Computed values

## amorphous InGaZnO4, hydroxyl's O at interstitial H (charge +1)
r²SCAN with a full core hole results
remark: such values missed their lab check; a learned potential made the glass; some sites aren't minima in HSE06; some sites include a lasting rearrangement of the glass
O K-edge XAS centroid (528–548 eV, 1 eV broadening, calibrated to the measured ZnO peak, averaged over the 4 O sites bonded to 2 In): 539.41 eV
site-averaged O K-edge NEXAFS centroid for the 7 atoms with a first coordination shell of 2 In and 1 Ga (528–548 eV window, 1 eV broadening, calibrated to the experimental peak position of ZnO): 539.36 eV

## amorphous indium gallium zinc oxide with an atomic ratio of In:Ga:Zn = 5:1:6, random O atom, pristine
r²SCAN with half a core hole results
remark: such values missed their lab check; a learned potential made the glass
site-averaged O K-edge XANES centroid (56 sites, range 528–548 eV, broadening 1 eV, aligned to the experimental ZnO peak): 538.58 eV
O K-edge absorption centroid (528–548 eV, 1 eV broadening, calibrated to the measured ZnO peak, minimum over 56 sites): 537.95 eV
max E_centroid across 56 sites for O K-edge XAS (528–548 eV, 1 eV broadening, calibrated on the measured ZnO peak): 539.10 eV
1-sigma spread of the intensity-weighted mean energy of the O K-edge absorption over 56 sites: 0.27 eV
site-averaged O K-edge NEXAFS centroid for the 3 atoms with a first coordination shell of 2 In and 1 Zn (528–548 eV window, 1 eV broadening, calibrated to the experimental peak position of ZnO): 538.50 eV
site-averaged O K-edge NEXAFS centroid for the 11 atoms with a first coordination shell of 2 In and 2 Zn (528–548 eV window, 1 eV broadening, calibrated to the experimental peak position of ZnO): 538.45 eV